Q: What does r2SCAN+rVV10 give for Ti-for-N substitution in a suspended h-BN monolayer (remark: the same atoms are lower as another defect; such values missed their lab check)?
A: The ε(2+/+) − E_v is -1.12 eV, the (+2/+1) charge transition level relative to the vacuum level is -7.16 eV, the ε(+/0) − E_v is 1.33 eV, the (+1/0) charge transition level relative to the vacuum level is -4.71 eV, the ε(0/-) − E_v is 3.82 eV and the (0/-1) charge transition level relative to the vacuum level is -2.22 eV.

Task: estimate the r2SCAN+rVV10 result for yttrium adatom on a free-standing trigonal-prismatic (2H) WS2 monolayer (remark: such values missed their lab check).
Answer: ε(2+/+) − E_v 0.18 eV, E_c − ε(2+/+) 1.79 eV and (+2/+1) charge transition level relative to the vacuum level -5.77 eV

Task: estimate the HSE06 result for Se-site As in free-standing 2H-WSe2 single layer (remark: depends on the cell's size; such values missed their lab check).
Answer: ε(+/0) − E_v -0.21 eV, E_c − ε(+/0) 2.29 eV, (+1/0) charge transition level relative to the vacuum level -5.69 eV, ε(0/-) − E_v 0.52 eV, E_c − ε(0/-) 1.56 eV and (0/-1) charge transition level relative to the vacuum level -4.96 eV

Task: estimate the r2SCAN+rVV10 result for freestanding 1T-SnSe2 monolayer with one Se vacancy (remark: depends on the cell's size; the carrier is lower when delocalised; such values missed their lab check).
Answer: ε(0/2-) − E_v 1.64 eV, E_c − ε(0/2-) -0.54 eV and (0/-2) charge transition level relative to the vacuum level -4.69 eV

Task: estimate the r2SCAN with HSE06 band edges result for a Ru-for-Ti substitution in ordered PbZr0.5Ti0.5O3 [R3m] (remark: less sure for a partly filled d or f shell; the host's gap is unsure).
Answer: ε(+/0) − E_v 1.85 eV, E_c − ε(+/0) 2.03 eV, ε(0/-) − E_v 2.28 eV, E_c − ε(0/-) 1.60 eV, ε(-/2-) − E_v 2.76 eV and E_c − ε(-/2-) 1.12 eV

Q: What does r2SCAN+rVV10 with spin–orbit coupling give for adjacent S vacancies in the same plane of free-standing monolayer 1T-SnS2 (remark: such values missed their lab check)?
A: The ε(2+/+) − E_v is 0.83 eV, the E_c − ε(2+/+) is 1.12 eV, the (+2/+1) charge transition level relative to the vacuum level is -6.28 eV, the ε(-/2-) − E_v is 2.54 eV, the E_c − ε(-/2-) is -0.59 eV and the (-1/-2) charge transition level relative to the vacuum level is -4.57 eV.

Task: estimate the DD-RSH-CAM result for a Ca-for-Zr substitution in zirconium dioxide [Pca2_1].
Answer: ε(0/2-) − E_v 1.82 eV and E_c − ε(0/2-) 4.65 eV

Task: estimate the DD-r2SCAN result for interstitial O in MgO [Fm-3m] (in its lowest form at each charge) (remark: not checked against measurements).
Answer: ε(+/0) − E_v 1.51 eV, rate of change with pressure of E_T − E_V for the (+1/0) level 1 meV/GPa and pressure coefficient of the energy separation from the (+1/0) level up to the CBM 63 meV/GPa

Q: What does rev-vdW-DF2 give for Se on Pd's site in free-standing monolayer PdSe2 (pentagonal) (remark: such values missed their lab check)?
A: The ε(+/0) − E_v is -0.33 eV, the E_c − ε(+/0) is 1.72 eV, the (+1/0) charge transition level relative to the vacuum level is -5.93 eV, the ε(0/-) − E_v is 1.77 eV, the E_c − ε(0/-) is -0.38 eV and the (0/-1) charge transition level relative to the vacuum level is -3.83 eV.

Task: estimate the r2SCAN result for O interstitial defect in a low-density amorphous InGaZnO4 network (5.53 g cm⁻³) (where the defect of charge 0 is a peroxide species, first O coordinated to Ga at 1.91 Å and Zn at 2.02 Å, second to Zn at 1.90 Å and In at 2.20 Å) (remark: a learned potential made the glass; not checked against measurements, and a related check on crystals missed; one site in one model).
Answer: ε(0/2-) − E_v 0.38 eV

Q: What does r2SCAN with HSE06 band edges give for Pd on Ti's site in rutile TiO2 [P42/mnm] (remark: less sure for a partly filled d or f shell; a charge may not be stable; the host's gap is unsure)?
A: The ε(0/-) − E_v is 2.01 eV, the E_c − ε(0/-) is 1.37 eV, the ε(-/2-) − E_v is 2.20 eV and the E_c − ε(-/2-) is 1.18 eV.

Task: estimate the r2SCAN result for H in an interstitial position paired with a F-for-O substitution in wurtzite beryllia [P6_3mc] (ground-state configuration in each charge state) (remark: not checked against measurements).
Answer: ε(0/2-) − E_v 7.78 eV, rate of change with pressure of E_T − E_V for the (0/-2) level 23 meV/GPa and pressure coefficient of the energy separation from the (0/-2) level up to the CBM 26 meV/GPa

Task: estimate the r2SCAN with HSE06 band edges result for Ag in an interstitial position in monoclinic hafnia [P2_1/c] (remark: a lower state may be missing; less sure for a partly filled d or f shell; the carriers may be the host's own; an unsure finite-size correction; the host's gap may be too narrow).
Answer: ε(3+/2+) − E_v 1.21 eV and E_c − ε(3+/2+) 4.48 eV

Task: estimate the DD-RSH-CAM + a hydrogenic model with r2SCAN's band mass result for a Sn-for-In substitution in c-indium(III) oxide (Wyckoff 8a site, 6-fold coordinated by O, mean neighbour distance 2.18 Å) (remark: the host's gap may be too wide; this method missed its lab check).
Answer: ε(+/0) − E_v 3.65 eV and E_c − ε(+/0) 0.03 eV

Q: What does G0W0@r2SCAN + r2SCAN relaxation energies give for K on C's site in 4H-SiC [P63mc] (on the 2b site with 4 Si neighbours at a mean 1.88 Å) (remark: a lower state may be missing; an unsure finite-size correction; a charge may not be stable; the host's gap may be too narrow; not converged with the cell's size; not checked against measurements)?
A: The ε(4+/3+) − E_v is 0.92 eV and the ε(3+/2+) − E_v is 1.24 eV.

Task: estimate the dielectric-dependent range-separated hybrid r2SCAN result for adsorbed Zr atom (Zr_ad) on free-standing monolayer 1T-ZrS2 (remark: such values missed their lab check).
Answer: ε(0/-) − E_v 2.13 eV, E_c − ε(0/-) 0.72 eV, (0/-1) charge transition level relative to the vacuum level -5.37 eV, ε(-/2-) − E_v 2.48 eV, E_c − ε(-/2-) 0.38 eV and (-1/-2) charge transition level relative to the vacuum level -5.03 eV

Task: estimate the DD-r2SCAN result for the N vacancy paired with a Zn-for-Al substitution in wurtzite aluminum nitride [P6_3mc] (ground-state configuration in each charge state) (remark: not checked against measurements).
Answer: ε(2+/+) − E_v 1.78 eV, rate of change with pressure of E_T − E_V for the (+2/+1) level -28 meV/GPa and pressure coefficient of the energy separation from the (+2/+1) level up to the CBM 72 meV/GPa

Task: estimate the PBEsol on r2SCAN geometries result for an extra Na atom in hydrogenated amorphous carbon (a-C:H) with 36% H (mean over cells' lowest sites) (remark: not checked against measurements; the glass is a bond-switching model; charge or spin leaves the guest in some cells).
Answer: ε(+/0) − E_v 1.51 eV

Q: What does HSE06 + a hydrogenic model with r2SCAN's band mass give for a Cl-for-S substitution in hexagonal cadmium sulphide (remark: this method missed its lab check)?
A: The ε(+/0) − E_v is 2.20 eV and the E_c − ε(+/0) is 0.03 eV.
In the lab, CdS (P63mc) shows a defect level below the conduction band of 0.03 eV (single crystal, for Cl, donor) and a defect level below the conduction band of 32.7 meV, or 0.0327 eV (for Cl, donor, S site).

Task: estimate the r2SCAN with HSE06 band edges result for an Ir-for-Ga substitution in zinc-blende gallium(III) arsenide (remark: spin-orbit coupling matters here, and is left out; less sure for a partly filled d or f shell; a charge may not be stable).
Answer: ε(2+/+) − E_v 0.09 eV and E_c − ε(2+/+) 1.27 eV

Task: estimate the r2SCAN with HSE06 band edges + a polaron self-interaction correction result for an Ag-for-Sc substitution in ordered Sc0.125Al0.875N [Cm] (ordered phase of the alloy) (remark: less sure for a partly filled d or f shell; the host's gap may be too narrow).
Answer: ε(-/2-) − E_v 2.99 eV and E_c − ε(-/2-) 2.35 eV

Task: estimate the G0W0@r2SCAN + r2SCAN relaxation energies result for As on Ta's site in Ta3N5 [Cmcm] (on the 8f site with 6 N neighbours at a mean 2.09 Å) (remark: a lower state may be missing; a charge may not be stable; not converged with the cell's size; not checked against measurements).
Answer: ε(0/2-) − E_v 1.69 eV

Task: estimate the DD-r2SCAN result for a P-for-Si substitution paired with a C-for-Si substitution in β-silicon nitride (ground-state configuration in each charge state) (remark: its two charges lie on unlike sites or axes; not checked against measurements).
Answer: ε(+/0) − E_v 3.51 eV, rate of change with pressure of E_T − E_V for the (+1/0) level 4 meV/GPa and pressure coefficient of the energy separation from the (+1/0) level up to the CBM 10 meV/GPa

Task: estimate the HSE06 result for a Br-for-Se substitution in 2H-molybdenum diselenide (remark: a charge may not be stable; this method missed its lab check).
Answer: ε(0/-) − E_v 1.36 eV and E_c − ε(0/-) 0.05 eV

Task: estimate the DD-RSH-CAM result for Cr in an interstitial position in ordered In0.125Al0.875N [Cm] (ordered phase of the alloy) (remark: a lower state may be missing; less sure for a partly filled d or f shell; this method missed its lab check).
Answer: ε(3+/2+) − E_v 2.12 eV, E_c − ε(3+/2+) 3.11 eV, ε(2+/+) − E_v 3.47 eV and E_c − ε(2+/+) 1.76 eV

Q: What does HSE06 give for C_Se in a puckered SnSe single layer without substrate (remark: one charge is never the lowest in HSE06 (negative U); such values missed their lab check)?
A: The ε(0/-) − E_v is 0.94 eV, the E_c − ε(0/-) is 0.67 eV and the (0/-1) charge transition level relative to the vacuum level is -3.84 eV.

Task: estimate the DD-r2SCAN result for Ge on Si's site next to a vacancy of Si in diamond cubic Si [Fd-3m] (in its lowest form at each charge) (remark: the spin is unsure).
Answer: ε(0/-) − E_v 0.77 eV, rate of change with pressure of E_T − E_V for the (0/-1) level 7 meV/GPa and pressure coefficient of the energy separation from the (0/-1) level up to the CBM -24 meV/GPa

Q: What does r2SCAN with HSE06 band edges give for As in an interstitial position in cubic scandia (remark: a lower state may be missing; an unsure finite-size correction; the host's gap may be too narrow)?
A: The ε(5+/3+) − E_v is 1.31 eV, the E_c − ε(5+/3+) is 4.39 eV, the ε(3+/+) − E_v is 2.68 eV and the E_c − ε(3+/+) is 3.02 eV.

Task: estimate the DD-RSH-CAM result for Cl in an interstitial position in rutile stannic oxide (remark: a lower state may be missing; a charge may not be stable; the host's gap may be too wide; this method missed its lab check).
Answer: ε(+/0) − E_v 3.53 eV, E_c − ε(+/0) 0.61 eV, ε(0/-) − E_v 3.54 eV and E_c − ε(0/-) 0.60 eV

Q: What does HSE06 give for a Cu substitutional in α-germanium (ground-state configuration in each charge state) (remark: the spin is unsure)?
A: The ε(-/2-) − E_v is 0.37 eV, the rate of change with pressure of E_T − E_V for the (-1/-2) level is 17 meV/GPa and the pressure coefficient of the energy separation from the (-1/-2) level up to the CBM is 34 meV/GPa.
As measured, Ge (Fd-3m) has a defect level above the valence band of 0.32 eV (for Cu, second (middle) acceptor level, substitutional).

Task: estimate the HSE06 on r2SCAN geometries result for interstitial Cu in densified vitreous SiO2 (mean of per-cell minimum-energy sites) (remark: not checked against measurements; the glass is a bond-switching model).
Answer: ε(2+/+) − E_v 1.37 eV and ε(+/-) − E_v 5.16 eV

Task: estimate the HSE06 result for a Bi-for-Zn substitution in wurtzite zinc(II) oxide [P6_3mc] (ground-state configuration in each charge state) (remark: not checked against measurements).
Answer: ε(2+/+) − E_v 0.38 eV, rate of change with pressure of E_T − E_V for the (+2/+1) level -16 meV/GPa and pressure coefficient of the energy separation from the (+2/+1) level up to the CBM 32 meV/GPa